Computed values

Q: What does r2SCAN+rVV10 give for a free-standing Hf0.5Zr0.5O2 slab (parent phase: polar orthorhombic Pca21, orientation: (011), cation layers: 8) (polar axis c, Hf and Zr in alternate planes, with 1 × (O added as a peroxide) on each face per 37 Å² cell, faces named by its polarization as cut) (remark: not checked against measurements; the film left that phase as it relaxed, and what it became depends on the search)?
A: The mean QTAIM charge of the cations in cation plane 1 from the surface at the positive end of the polarization is 2.61 e, the mean QTAIM charge of the cations in cation plane 2 from the surface at the positive end of the polarization is 2.65 e, the mean QTAIM charge of the cations in cation plane 3 from the surface at the positive end of the polarization is 2.65 e, the mean QTAIM charge of the cations in cation plane 4 from the surface at the positive end of the polarization is 2.66 e, the mean QTAIM charge of the cations in cation plane 5 from the surface at the positive end of the polarization is 2.66 e and the mean QTAIM charge of the cations in cation plane 6 from the surface at the positive end of the polarization is 2.65 e.